Simulation summary

DFT (PBEsol) predicts that a neutral vacant As site (site 2 of 2) in Al$_4$PAs$_3$ (Amm2, orthorhombic) (relative to the pure elements, supercell of 32 atoms) has a defect formation enthalpy ΔH$_f$ of 3.80 eV.
SCAN gives the (010) surface of In2GaPSb2 (Imm2) (13.3 Å film) an E$_{vac}$ − E$_F$ of 4.53 eV.
DFT (PBE) predicts that the (110) surface of Cs2NaScF6 (Fm-3m) (9.1 Å film) has a conduction band minimum below the vacuum level of 1.13 eV.
DFT (PBEsol) predicts that a neutral Hf vacancy (10-fold site) in Hf2CoAuSn2 (R3m) (24-atom cell) has a mean outward NN displacement Δr around the defect of -0.036 Å and a maximum change in position of a host atom of 0.114 Å.
WC gives a neutral Na vacancy in NaCrN2 (I-42d) (32-atom cell) a density of states within about 0.4 eV of the Fermi energy of 0.407 states/eV per atom, a degree of spin polarisation around E$_F$ of 24.80 %, a total magnetization of the cell of 5.402 Bohr magnetons and a largest local spin magnetic moment μ$_{spin}$ of 0.738 Bohr magnetons.
MACE-MPA-0 (machine-learned potential) gives a neutral P vacancy in Ga2Al2PSb3 (R3m) (32-atom cell, from the pure elements) a defect formation enthalpy ΔH$_f$ of 1.87 eV.
DFT (PBEsol) gives RuNiSi$_4$ (P4/mmm, tetragonal) a density of states within about 0.2 eV of the Fermi energy of 0.353 states/eV per atom.
GLLB-SC predicts that the (100) surface of Ga3P2As (Imm2) (5.8 Å film) has a calculated minimum vertical band gap of 1.544 eV.